First-principles data

Calculations on the first transition state in the aqueous oxidation of the Si-Si bond of Si(SiH3)(OH)2-SiH3 (a cluster model of silicon) by HO2⁻ (no further explicit waters, etchant at 1 mol/L, multistep oxidation; at this point: Si-O forms and H transfer) with B3LYP-D4/C-PCM yield a Si–Si distance to the leaving group of 2.371 Å, an absolute value of the imaginary frequency of 111 cm-1, a silicon–oxygen separation along the forming bond of 2.432 Å and a bond angle between the attacking and departing groups of 177 deg.

Calculations on the first intermediate in the aqueous cleavage of the Si-Si bond of Si(OH)3-Si(OH)3 (a cluster model of silicon) by HF2⁻ (3 further explicit waters, etchant at 1 mol/L, associative path; at this point: adduct) with B3LYP-D4/C-PCM yield a Si–Si distance to the leaving group of 2.350 Å, a length of the new Si-F bond of 1.881 Å and an entering group–reaction centre–leaving group bond angle of 87 deg.

With B3LYP-D4/C-PCM, we obtain for the second intermediate in the aqueous cleavage of the Si-Si bond of SiH2F-SiH3 (a cluster model of silicon) by water (helped by NH3) (3 further explicit waters, etchant at 1 mol/L, associative path; at this point: with the bond broken and a new group on the center) a Si–Si distance to the leaving group of 4.174 Å, a length of the new Si-O bond of 1.623 Å and an entering group–reaction centre–leaving group bond angle of 42 deg.

With B3LYP-D4/C-PCM, we obtain for TS1 along the solution-phase (water) Si-Si bond-cleavage path of SiH2(SiH3)-SiH3, a Si cluster model, by the HF2⁻ ion (6 further explicit waters, etchant at 1 mol/L, associative path; at this point: Si-F forms) a Si–Si distance to the leaving group of 2.343 Å, an absolute value of the imaginary frequency of 95 cm-1, a silicon–fluorine separation along the forming bond of 2.133 Å and a bond angle between the attacking and departing groups of 79 deg.